## reaction of adsorbed Al(CH3)2 with adsorbed TiF4 to give adsorbed Al(CH3)2F and adsorbed TiF3 on Al-terminated γ-TiAl(110)
harmonic transition-state theory on r2SCAN+rVV10//rev-vdW-DF2 results
remark: the same calculation in rev-vdW-DF2 missed its lab check on barriers; the energy of spin polarization is rev-vdW-DF2's; the slab's lower magnetic state isn't used
log10 of the backward rate constant in s⁻¹ (300 °C, per site at unit coverages): 11.0

## NbCl5 adsorbed on β-Si3N4(0001) with 6.0 NH2 and 6.0 NH per nm², coverage 0.67 per nm², intact
HSE06-D3//r2SCAN+rVV10 results
remark: not checked against measurements
adsorption energy (negative if bound): -1.62 eV

## rock salt Al0.75Sc0.25N with Zn on 2.08% of the cation sites and Si on 2.08% of the cation sites, stress-free, one quasi-random Al34Sc12SiZnN48 cell
LDA results
remark: the same calculation in r2SCAN+rVV10 missed its lab check
energy relative to the wurtzite phase: 74.7 meV per formula unit

## ZrO2:Sr (Pca2₁, Sr on 6.25% of cation sites, 3.12% of O sites vacant for charge balance), dopants filling adjacent (010) cation planes in turn, Zr30Sr2O62 supercell, zero stress
r2SCAN+rVV10 results
remark: not checked against measurements
lattice constant a: 5.291 Å
lattice constant b: 5.068 Å
lattice constant c: 5.131 Å

## rock-salt magnesium oxide, Co-for-Mg substitution, lowest-energy configuration for each charge state
r2SCAN results
remark: the spin is unsure; not checked against measurements
isotropic principal value of the elastic dipole (positive if it expands the crystal) (charge +1, Fermi level at the valence band top): -3.2 eV

## gaseous EtOH, name: ethanol
ωB97M-V//ωB97X-D3(BJ) results
O 2p share of the orbital emptied by vertical ionization: 68 %
H 1s share of the orbital emptied by vertical ionization: 21 %
C 2p share of the orbital emptied by vertical ionization: 10 %
root-mean-square radius of the orbital emptied by vertical ionization: 1.3 Å

## amorphous Ga2O3, mean spectrum of 8 random O atoms, defect-free, quenched sample 2, 1 eV broadening, energy scale calibrated to ZnO's measured peak
LAK with a full core hole on r2SCAN geometries results
remark: such values missed their lab check; a learned potential made the glass
onset of the O K-edge absorption (where the cross-section reaches 0.25 Mb): 532.85 eV
centroid of the O K-edge absorption (over 528 to 548 eV): 538.87 eV
peak energy of the O K-edge absorption (1st of 2 peaks): 534.4 eV
peak energy of the O K-edge absorption (2nd of 2 peaks): 538.6 eV

## AlSb [F-43m], interstitial W
HSE06 results
remark: a lower state may be missing; spin-orbit coupling matters here, and is left out; less sure for a partly filled d or f shell; this method missed its lab check
transition level above valence band (+1/0): 0.60 eV
transition level below conduction band (+1/0): 1.16 eV

## gas-phase reaction RhCl(PF3)2 + H2 → RhH(PF3)2 + HCl
transition-state theory on r2SCAN-D4//ωB97M-V results
remark: not checked against measurements; the saddle lies below the separated products; oxidative addition wasn't searched
log10 of the rate per molecule in s⁻¹ under 100 Pa of the co-reactant (200 °C): -3.0
log10 of the rate per molecule in s⁻¹ under 100 Pa of the co-reactant (300 °C): -1.0
log10 of the rate per molecule in s⁻¹ under 100 Pa of the co-reactant (400 °C): 0.3

## aqueous cleavage of the Si-Si bond of Si(OSiH3)3-SiH3 (a cluster model of silicon under its native oxide) by HF, extra explicit waters: 3, etchant: 1 M, mechanism: associative
PBE0-D3(BJ)/SMD//B3LYP-D4 results
remark: this method missed its lab check
Gibbs energy of the reactant complex relative to the separated reactants (25 °C): 34.2 kJ/mol
Gibbs energy of the first transition state relative to the separated reactants (Si-F forms and 2 H transfers, 25 °C): 62.6 kJ/mol
Gibbs energy of the first intermediate relative to the separated reactants (adduct, 25 °C): 57.2 kJ/mol
Gibbs energy of the second transition state relative to the separated reactants (Si-Si breaks, 25 °C): 104.9 kJ/mol
Gibbs energy of the second intermediate relative to the separated reactants (with the bond broken and a new group on the center, 25 °C): 91.0 kJ/mol
Gibbs energy of the third transition state relative to the separated reactants (H transfer, 25 °C): 92.0 kJ/mol

## C49-titanium disilicide
RPBE + Boltzmann transport results
remark: the same calculation in r2SCAN missed its lab check
electron mean free path at 295 K, as ρλ over the phonon-limited resistivity (along a): 13.0 nm
electron mean free path at 295 K, as ρλ over the phonon-limited resistivity (along b): 10.8 nm
electron mean free path at 295 K, as ρλ over the phonon-limited resistivity (along c): 13.3 nm
current-weighted electron mean free path at 295 K (along a): 14.3 nm
current-weighted electron mean free path at 295 K (along b): 11.9 nm
current-weighted electron mean free path at 295 K (along c): 14.3 nm

## one Fe atom on free-standing pristine monolayer 1H-WS2, where it lands
r2SCAN+rVV10 results
remark: this method missed its lab check
distance from the sheet's mid-plane: 2.52 Å

## diamond cubic Si [Fd-3m], B on Si's site next to interstitial Cr, charge 0, spin 5/2, about C3v symmetry, nucleus: Si with 4 Si at 2.34 to 2.46 Å and 1 Cr at 2.48 Å, 2.48 Å from the atom with the most spin, mean of 3 alike
HSE06 results
remark: the isotropic part lacks core polarization
isotropic ²⁹Si hyperfine coupling a: 7.60 MHz
axial ²⁹Si hyperfine coupling b (A∥ = a + 2b): -0.87 MHz

## Y2RhSi3 [P63/mmc], r²SCAN geometry
LAK results
product ρλ of resistivity and mean free path (constant mean free path, along a): 34.9 ×10⁻¹⁶ Ω m²
product ρλ of resistivity and mean free path (constant mean free path, along c): 24.8 ×10⁻¹⁶ Ω m²
product ρλ of resistivity and mean free path (constant mean free path, from the conductivity's mean over directions): 30.7 ×10⁻¹⁶ Ω m²

## freestanding HfO2 membrane with (001) faces and 6 cation layers, derived from the polar oIII polymorph (Pca2_1), polar axis c, with 1 × (3 O replaced by 2 N) on each face per 26 Å² cell, faces named by its polarization as cut
PBEsol on r2SCAN+rVV10 geometries results
remark: not checked against measurements; the film left that phase as it relaxed, and what it became depends on the search
excess energy per surface area (mean of both faces, relative to the crystal and free NH3 and H2O at 0 K): 4.646 J/m²
energy relative to the bulk monoclinic (P21/c) phase and free NH3 and H2O at 0 K: 1326.3 meV per cation
vacuum level at the polarization's positive face minus that at its negative face: 1.31 eV

## amorphous Ga-Zn-O with Ga:Zn = 5:1, O atom (neighbours Ga at 1.87 Å (which has 3 O), Ga at 2.05 Å (5 O), Zn at 2.11 Å (4 O), Ga at 2.16 Å (5 O); 2.61 Å from the defect) at an O vacancy (charge +1; the missing O was bonded to 2 Ga and 1 Zn; nearest metals Ga at 1.5 Å, Zn at 2.3 Å, Ga at 2.4 Å, Ga at 3.0 Å and Zn at 3.5 Å)
r2SCAN results
remark: a learned potential made the glass; this form is never the stable one in HSE06
net s spin on the atom (in its PAW sphere): 0.005 electrons
net p spin on the atom (in its PAW sphere): 0.061 electrons